Within HSE06 ΔSCF on r2SCAN+rVV10 geometries, an F atom (bonded to C; F-C 1.36 Å; one of 4 alike) of intact adsorbed hexafluorobutadiene on hydroxylated monoclinic HfO2(-111), with 2.3 terminal OH and 2.3 bridging OH per nm² (coverage 0.76 per nm²) (remark: its lab check passed, but had no case like this; a bond of the surface opens) is found to have a core-level F 1s binding energy (from the vacuum level of the adsorbate-free surface, calibrated to one measured line) of 691.70 eV.
Within RPBE ΔSCF on r2SCAN+rVV10 geometries, an F atom (bonded to Ta of the surface; F-surface Ta 1.88 Å) of reacted hexafluorobutadiene (split into C4F2 (on N and Ta) and 4 × F (on Ta)) on uncovered, distorted (100) face of TaN in its cubic phase (adsorbed at a surface density of 0.65 × 10¹⁴ per cm²) (remark: its lab check passed, but had no case like this; the thin slab distorts; the surface is metastable, as it has a lower form; the slab is probably too thin, so it may be 0.4 eV off; other products may be lower) is found to have a core-level F 1s binding energy (from the Fermi level, calibrated to one measured line) of 684.60 eV.
Within HSE06 ΔSCF on r2SCAN+rVV10 geometries, an F atom (bonded to Xe, and to Al of the surface) of intact adsorbed XeF2 on bare α-Al2O3(0001) (coverage 0.73 per nm²) (remark: its lab check passed, but had no case like this; at best metastable, as a reacted form is lower; less sure, as electrons probably drifted into a level that the hole pulls down) is found to have a core-level F 1s binding energy (from the vacuum level of the adsorbate-free surface, calibrated to one measured line) of 690.95 eV.
Within HSE06 ΔSCF on r2SCAN+rVV10 geometries, a surface F atom (bonded to Ti; level with the surface's top heavy atom; one of 6 alike) of fluorinated anatase TiO2(101), with 5.2 terminal F and 5.2 bridging F per nm² (remark: its lab check passed, but had no case like this) is found to have a core-level F 1s binding energy (from the vacuum level, calibrated to one measured line) of 691.27 eV.
Within PBEsol ΔSCF on r2SCAN+rVV10 geometries, an F atom (bonded to Mo, and to Ti of the surface; one of 3 alike) of intact adsorbed MoF6 on clean C54-TiSi2(001) slab (adsorbed at a surface density of 0.64 × 10¹⁴ per cm²) (remark: its lab check passed, but had no case like this; the thin slab distorts; the surface is metastable, as it has a lower form; partly dissociated, with a bond stretched by over 18%; at best metastable, as a reacted form is lower; a bond of the surface opens) is found to have a core-level F 1s binding energy (from the Fermi level, calibrated to one measured line) of 684.33 eV.
Within RPBE ΔSCF on r2SCAN+rVV10 geometries, an F atom (in F3S, which has no bond to the surface; bonded to S; one of 3 alike) of reacted SF6 (split into F3S (with no bond to the surface) and 3 × F (on Ru)) on Ru(0001) slab with an ordered (2×2) overlayer of O adatoms in threefold hcp positions (¼ monolayer) (adsorbed at a surface density of 0.99 × 10¹⁴ per cm²) (remark: its lab check passed, but had no case like this; other products may be lower; a charge-transfer final state, so the main line may lie higher) is found to have a core-level F 1s binding energy (from the Fermi level, calibrated to one measured line) of 686.91 eV.
An F atom (bonded to H, and to Mo of the surface; donating an H bond to O) of intact adsorbed HF on Mo(110), with half a layer of O in threefold hollows (2×1) (coverage 0.89 per nm²) was studied in PBEsol ΔSCF on r2SCAN+rVV10 geometries (remark: its lab check passed, but had no case like this; at best metastable, as a reacted form is lower), where its core-level F 1s binding energy (from the Fermi level, calibrated to one measured line) equals 685.97 eV.
A surface F atom (bonded to 2 Ge; 0.7 Å below the surface's top heavy atom; one of 6 alike) of fluorinated (110) surface of rutile GeO2 with 5.6 terminal and 5.6 bridging F atoms per nm² was studied in r2SCAN ΔSCF on r2SCAN+rVV10 geometries (remark: its lab check passed, but had no case like this), where its core-level F 1s binding energy (from the vacuum level, calibrated to one measured line) equals 693.94 eV.
An added F atom (bonded to 1 Si at 1.61 Å and 1 Ru at 2.42 Å with an angle of 113°; 2.4 Å into the amorphous SiO2 from the electrode's outer plane) at F on O's site (2.4 Å into the amorphous SiO2 from the electrode's outer plane) in a stack of amorphous SiO2 capacitor with Ru(0001) electrodes and 1.1 excess O atoms per nm² was studied in LAK ΔSCF on r2SCAN geometries (remark: atoms' shifts narrowly missed their lab check; one small model of the interface; the oxide's binding energies are probably too high), where its core-level F 1s binding energy (from the Fermi level, calibrated to one measured line) equals 686.54 eV.
An F atom (bonded to 2 W of the surface) of reacted ClF3 (split into Cl (on W) and 3 × F (on W)) on clean (110) surface of tungsten (adsorbed at a surface density of 0.88 × 10¹⁴ per cm²) was studied in RPBE ΔSCF on r2SCAN+rVV10 geometries (remark: its lab check passed, but had no case like this; other products may be lower), where its core-level F 1s binding energy (from the Fermi level, calibrated to one measured line) equals 684.48 eV.
An F atom (in ClF, which has no bond to the surface; bonded to Cl) of reacted ClF3 (split into ClF (with no bond to the surface), CH3F (with CH3 from the slab, with no bond to the surface) and F (on Si)) on (101) surface of α-cristobalite SiO2 with Si-CH3 groups at a coverage of 4.9 nm⁻² (adsorbed at a surface density of 0.61 × 10¹⁴ per cm²) was studied in HSE06 ΔSCF on r2SCAN+rVV10 geometries (remark: its lab check passed, but had no case like this; other products may be lower; less sure, as electrons probably drifted into a level that the hole pulls down), where its core-level F 1s binding energy (from the vacuum level of the adsorbate-free surface, calibrated to one measured line) equals 692.12 eV.
Within HSE06 ΔSCF on r2SCAN+rVV10 geometries, an F atom (bonded to Si of the surface; 2.0 Å below the adsorbate-free surface's top heavy atom) of reacted XeF2 (split into Xe (with no bond to the surface) and 2 × F (on Si)) on Cl-covered Si(100)-p(2×1) with all dimers doubly occupied (one Cl per dimer Si) (adsorbed at a surface density of 0.85 × 10¹⁴ per cm²) (remark: its lab check passed, but had no case like this; other products may be lower) is found to have a core-level F 1s binding energy (from the vacuum level of the adsorbate-free surface, calibrated to one measured line) of 691.02 eV.
An F atom (bonded to W, and to Ru of the surface) of intact adsorbed WF6 on bare RuAl(110) (coverage 1.00 per nm²) was studied in RPBE ΔSCF on r2SCAN+rVV10 geometries (remark: its lab check passed, but had no case like this; partly dissociated, with a bond stretched by over 18%; at best metastable, as a reacted form is lower), where its core-level F 1s binding energy (from the Fermi level, calibrated to one measured line) equals 684.53 eV.
An F atom (in F5Mo; bonded to Mo, and to Rh of the surface; F-Mo 2.04 Å, F-surface Rh 2.23 Å; one of 2 alike) of the adsorbed product of the step MoF6 → MoF5* + F* on bare Rh(111) (coverage 1.01 per nm²) was studied in RPBE ΔSCF on r2SCAN+rVV10 geometries (remark: its lab check passed, but had no case like this; the product may have lower forms), where its core-level F 1s binding energy (from the Fermi level, calibrated to one measured line) equals 683.16 eV.
An F atom (in C4F4; bonded to C; F-C 1.37 Å; one of 2 alike) of reacted hexafluorobutadiene (split into 2 × F (on Al) and C4F4 (on Al and Ni)) on bare NiAl(110) (coverage 1.08 per nm²) was studied in PBEsol ΔSCF on r2SCAN+rVV10 geometries (remark: its lab check passed, but had no case like this; other products may be lower), where its core-level F 1s binding energy (from the Fermi level, calibrated to one measured line) equals 685.70 eV.
An F atom (bonded to Mo, and to Co of the surface; one of 3 alike) of intact adsorbed MoF6 on clean (0001) surface of cobalt (adsorbed at a surface density of 1.19 × 10¹⁴ per cm²) was studied in r2SCAN ΔSCF on r2SCAN+rVV10 geometries (remark: its lab check passed, but had no case like this; at best metastable, as a reacted form is lower), where its core-level F 1s binding energy (from the Fermi level, calibrated to one measured line) equals 683.96 eV.